Within r²SCAN+rVV10, monoclinic Mg2ZnS3 in Cc, monoclinic is found to have a m*_DOS,e of 0.26 m_0, a hole density-of-states effective mass of 3.23 m_0, a smallest splitting between the lowest and next conduction bands near the conduction band minimum of 1.06 eV, a m*e along the lightest axis of 0.26 m_0, a heaviest principal electron mass of 0.27 m_0 and a splitting between the spin-up and spin-down conduction band minima of 0.00 eV.
tetragonal Sr16Ge16O47S in I4/mmm, tetragonal was studied in r²SCAN, at 300 K, where its m*_DOS,e equals 0.17 m_0 and its hole density-of-states effective mass equals 3.39 m_0.
Within r²SCAN, without spin-orbit coupling, at 300 K, rhombohedral InAsO3 in R3m, rhombohedral is found to have a m*_DOS,e of 0.49 m_0 and a hole density-of-states effective mass of 2.72 m_0.
Within r²SCAN+rVV10, monoclinic Mg4VO5 in C2/m, monoclinic is found to have a m*_DOS,e of 0.38 m_0, a hole density-of-states effective mass of 12.72 m_0, a smallest splitting between the lowest and next conduction bands near the conduction band minimum of 0.93 eV, a m*e along the lightest axis of 0.39 m_0, a heaviest principal electron mass of 0.39 m_0 and a splitting between the spin-up and spin-down conduction band minima of 0.00 eV.
Within r²SCAN+rVV10, thortveitite-type scandium disilicate is found to have a m*_DOS,e of 2.03 m_0, a hole density-of-states effective mass of 5.72 m_0, a smallest splitting between the lowest and next conduction bands near the conduction band minimum of 0.57 eV, a m*e along the lightest axis of 1.84 m_0, a heaviest principal electron mass of 2.56 m_0 and a splitting between the spin-up and spin-down conduction band minima of 0.00 eV.
orthorhombic calcium scandate in Pnma, orthorhombic was studied in r²SCAN+rVV10, where its m*_DOS,e equals 1.11 m_0, its hole density-of-states effective mass equals 2.73 m_0, its smallest splitting between the lowest and next conduction bands near the conduction band minimum equals 0.21 eV, its m*e along the lightest axis equals 0.64 m_0, its heaviest principal electron mass equals 1.94 m_0 and its splitting between the spin-up and spin-down conduction band minima equals 0.00 eV.
Within r²SCAN, without spin-orbit coupling, at 300 K, monoclinic TlIn3S5 in C2/m, monoclinic is found to have a m*_DOS,e of 1.16 m_0 and a hole density-of-states effective mass of 3.46 m_0.
monoclinic potassium lanthanum tungstate in C2/m, monoclinic was studied in r²SCAN+rVV10, where its m*_DOS,e equals 8.93 m_0, its hole density-of-states effective mass equals 7.69 m_0, its smallest splitting between the lowest and next conduction bands near the conduction band minimum equals 0.00 eV, its m*e along the lightest axis equals 5.08 m_0, its heaviest principal electron mass equals 9.29 m_0 and its splitting between the spin-up and spin-down conduction band minima equals 0.00 eV.